First-principles data

*H2O + *I → *HI + *OH on the mixed Al/Ni-terminated NiAl(110) surface; r2SCAN+rVV10//rev-vdW-DF2 (remark: the same calculation in rev-vdW-DF2 missed its lab check); E_act vs. separately adsorbed reactants: 1.45 eV
the reaction SiH4* + F* → SiH3* + HF* on Si-terminated MnP-type RhSi(011) (axes b < a < c); RPBE//rev-vdW-DF2 (remark: only an estimate, as no saddle converged); E_act vs. separately adsorbed reactants: 1.03 eV
the reaction CH2CHCCH2* + O* → CH2CHCCH* + OH* on Ir(211); optB88-vdW//rev-vdW-DF2 (remark: the same calculation in rev-vdW-DF2 missed its lab check; a much lower path may exist); E_act vs. separately adsorbed reactants: 1.81 eV
reaction Mo(CH2CHCH2)Cp(CO)2* + O* → Mo(CH2CHCH2)(CO)2* + cyclo[CH(O)CHCHCHCH]* on Mo(110); optB88-vdW//rev-vdW-DF2 (remark: the same calculation in rev-vdW-DF2 missed its lab check; the saddle is only one stage's, and another may be higher; DFT didn't follow the whole path); E_act vs. separately adsorbed reactants: 3.39 eV
the reaction TiCpCl3* + H* → TiCpCl2* + HCl* on Al-terminated γ-TiAl(110); RPBE//rev-vdW-DF2 (remark: may include the slab's own magnetism; probably too high; only an estimate, as no saddle converged); E_act vs. separately adsorbed reactants: 1.13 eV
hexagonal MoSi2(10-11) surface reaction MoO2Br2(ad) + H(ad) → MoO2Br(ad) + HBr(ad) (Si termination); rev-vdW-DF2 (remark: this method missed its lab check); E_act vs. separately adsorbed reactants: 1.47 eV
reaction Mo(N(CH3)2)N* + H* → MoN* + HN(CH3)2* on Mo/N-terminated β-Mo2N(001); optB88-vdW//rev-vdW-DF2 (remark: the same calculation in rev-vdW-DF2 missed its lab check; the saddle is only one stage's, and another may be higher; DFT didn't follow the whole path); E_act vs. separately adsorbed reactants: 1.75 eV
cyclo[C(O)CH2CHCHCHCHCH2CH](ads) + O(ads) → cyclo[C(O)CH2CHCHCHCHCHCH](ads) + OH(ads) on Cu(111); optB88-vdW//rev-vdW-DF2 (remark: the same calculation in rev-vdW-DF2 missed its lab check); E_act vs. separately adsorbed reactants: 0.42 eV
reaction of adsorbed TaHF4 with adsorbed H to form adsorbed TaF4 and adsorbed H2 on the Al-terminated (110) facet of Al3Ta; rev-vdW-DF2 (remark: this method missed its lab check); E_act vs. separately adsorbed reactants: 0.65 eV
reaction Co(iPr-amd)* + H* → Co* + HiPr-amd* on Si-terminated CoSi2(111), HiPr-amd: N,N'-diisopropylacetamidine, iPr-amd: N,N'-diisopropylacetamidinate; rev-vdW-DF2 (remark: this method missed its lab check; the saddle is only one stage's, and another may be higher; DFT didn't follow the whole path); E_act vs. separately adsorbed reactants: 0.98 eV
reaction Zn(C2H5)* + H* → Zn* + C2H6* on Ru(0001) precovered with 11.8 O per nm², in-plane cell area 1.02 nm²; optB88-vdW//rev-vdW-DF2 (remark: the same calculation in rev-vdW-DF2 missed its lab check on clean surfaces' barriers; the barrier may be too low, as DFT didn't follow the whole path; DFT didn't follow the whole path); E_act vs. separately adsorbed reactants: 1.45 eV; reverse barrier height, Eb,rev, from products at infinite separation on the surface: 1.39 eV
the reaction NbF5* + SiH3* → NbF4* + SiH3F* on Si-terminated NbSi2(10-12); r2SCAN+rVV10//rev-vdW-DF2 (remark: the same calculation in rev-vdW-DF2 missed its lab check; the saddle is only one stage's, and another may be higher; a lower path, on which other bonds change too, may exist; DFT didn't follow the whole path); E_act vs. separately adsorbed reactants: 1.02 eV
elementary step RuCl4* + AlCl3* → AlCl4* + RuCl3* on Al-terminated RuAl(100); RPBE//rev-vdW-DF2 (remark: close to its periodic image, so may depend on the cell's size); E_act vs. separately adsorbed reactants: 1.30 eV
reaction RhCp(CO)2* + O* → Rh(cyclo[CCHCHCHCH])(CO)2* + OH* on Rh(111) precovered with 5.1 O per nm², in-plane cell area 1.57 nm²; r2SCAN+rVV10//rev-vdW-DF2 (remark: the same calculation in rev-vdW-DF2 missed its lab check on clean surfaces' barriers; the slab's lower magnetic state isn't used); E_act vs. separately adsorbed reactants: 1.67 eV
the reaction cyclo[CCHCH(O)CHCHCH]* + O* → cyclo[CCH(O)CHCCHCH]* + OH* on W(110); RPBE//rev-vdW-DF2; E_act vs. separately adsorbed reactants: 2.07 eV
surface reaction HI* + Cl* → HCl* + I* on the Co(0001) surface; r2SCAN+rVV10//rev-vdW-DF2 (remark: the same calculation in rev-vdW-DF2 missed its lab check); E_act vs. separately adsorbed reactants: 0.08 eV
HI* + O* → OH* + I* on the mixed aluminum–scandium-terminated (111) surface of Al3Sc; r2SCAN+rVV10//rev-vdW-DF2 (remark: the same calculation in rev-vdW-DF2 missed its lab check); E_act vs. separately adsorbed reactants: 0.15 eV
elementary step Al(CH3)3* + TiCl4* → Al(CH3)3Cl* + TiCl3* on Al-terminated Al3Ti(110); optB88-vdW//rev-vdW-DF2 (remark: the same calculation in rev-vdW-DF2 missed its lab check; further bonds break past the saddle); E_act vs. separately adsorbed reactants: 1.34 eV
the reaction CH3C(O)O* + O* → CH2C(O)O* + OH* on Ni(111); r2SCAN+rVV10//rev-vdW-DF2 (remark: the same calculation in rev-vdW-DF2 missed its lab check; the barrier may be too low, as DFT didn't follow the whole path); E_act vs. separately adsorbed reactants: 1.24 eV
reaction TaCl* + H* → Ta* + HCl* on N-terminated ε-TaN(10-11); r2SCAN+rVV10//rev-vdW-DF2 (remark: the same calculation in rev-vdW-DF2 missed its lab check; freeing the products takes more than this barrier; only an estimate, as no saddle converged; a reactant or product has no intact minimum); E_act vs. separately adsorbed reactants: 3.91 eV
the reaction TiBr4* + SiCl3* → TiBr3* + SiBrCl3* on Si-terminated C49-TiSi2(021) (axes a < c < b); RPBE//rev-vdW-DF2 (remark: the path may rise further; only an estimate, as no saddle converged; further bonds break past the saddle; the top lies below the separated reactants or products); E_act vs. separately adsorbed reactants: 0.07 eV
reaction HfI* + H* → Hf* + HI* on Si-terminated HfSi(210) (axes b < c < a); rev-vdW-DF2 (remark: this method missed its lab check; only an estimate, as no saddle converged); E_act vs. separately adsorbed reactants: 2.65 eV